Task: estimate the r2SCAN result for Sc5In2N7 [C2/m] (-2.25% biaxial strain in the (001) plane, other dimensions held).
Answer: energy relative to the unstrained cell 21.03 meV/atom and mean in-plane stress, positive in tension -12.81 GPa

Q: What does PBEsol give for HgAlGaS4 [P2] (+4.5% shear strain between [010] and [100])?
A: The energy relative to the unstrained cell is 4.606 meV/atom and the shear stress is 1.479 GPa.

Task: estimate the PBEsol+D3 result for ordered AlSe0.75S0.25 [P3m1] (-1.5% biaxial strain in the (0001) plane, other dimensions held).
Answer: energy relative to the unstrained cell 4.319 meV/atom and mean in-plane stress, positive in tension -2.038 GPa

Task: estimate the PET-OMat-S (machine-learned potential) result for cubic CsPbCl3 [Pm-3m] (-0.8% biaxial strain in the (111) plane).
Answer: energy relative to the unstrained cell 0.373 meV/atom and mean in-plane stress, positive in tension -0.193 GPa

Q: What does MACE-MPA-0 (machine-learned potential) give for Ga2AlSb3 [Imm2] (+2% uniaxial strain along [100])?
A: The energy relative to the unstrained cell is 2.507 meV/atom and the uniaxial stress, positive in tension is 1.338 GPa.

Q: What does LDA give for cubic perovskite SrTiO3 (-2% biaxial strain in the (111) plane)?
A: The energy relative to the unstrained cell is 12.08 meV/atom and the mean in-plane stress, positive in tension is -8.430 GPa.

Q: What does PBE+D3(BJ) give for Sb2Se2Te [R-3m] (+1% biaxial strain in the (0001) plane)?
A: The energy relative to the unstrained cell is 1.360 meV/atom and the mean in-plane stress, positive in tension is 0.793 GPa.

Task: estimate the PET-OMat-S+D3(BJ) (machine-learned potential) result for a 2D sheet of ordered SbOCl0.5Br0.5 (+4.8% uniaxial strain in its plane, at right angles to a shortest lattice vector, other dimensions held).
Answer: energy relative to the unstrained cell 5.896 meV/atom and uniaxial stress, positive in tension 1.407 N/m

Task: estimate the PBEsol result for MoGeSi [I4mm] (+2.4% biaxial strain in the (001) plane, other dimensions held).
Answer: energy relative to the unstrained cell 22.73 meV/atom and mean in-plane stress, positive in tension 10.37 GPa

Task: estimate the optB88-vdW result for ordered K2LiAs0.5P0.5 [Amm2] (-1.5% biaxial strain in the (001) plane).
Answer: energy relative to the unstrained cell 1.571 meV/atom and mean in-plane stress, positive in tension -0.608 GPa

Task: estimate the MACE-MPA-0 (machine-learned potential) result for ordered In1.5Ga0.5S3 [R3] (-1.5% biaxial strain in the (0001) plane).
Answer: energy relative to the unstrained cell 4.705 meV/atom and mean in-plane stress, positive in tension -2.353 GPa

Task: estimate the Tersoff (force field) result for Ge5Si7 [P3m1] (-1% biaxial strain in the (10-10) plane).
Answer: energy relative to the unstrained cell 2.478 meV/atom and mean in-plane stress, positive in tension -1.913 GPa

Q: What does SevenNet-0 (machine-learned potential) give for ZnSiSb2 [P3m1] (+2.4% uniaxial strain along [0001])?
A: The energy relative to the unstrained cell is 2.736 meV/atom and the uniaxial stress, positive in tension is 1.268 GPa.

Q: What does MACE-MPA-0 (machine-learned potential) give for RhIr3O8 [Cmmm] (+3.38% shear strain between [001] and [010])?
A: The energy relative to the unstrained cell is 3.740 meV/atom and the shear stress is 3.200 GPa.

Q: What does LDA give for In5AlPSb5 [Cm] (-1% uniaxial strain along [100])?
A: The energy relative to the unstrained cell is 0.449 meV/atom and the uniaxial stress, positive in tension is -0.441 GPa.

Q: What does SevenNet-l3i5 (machine-learned potential) give for CoAgCuPd [P3m1] (+2.4% biaxial strain in the (0001) plane, other dimensions held)?
A: The energy relative to the unstrained cell is 15.12 meV/atom and the mean in-plane stress, positive in tension is 5.997 GPa.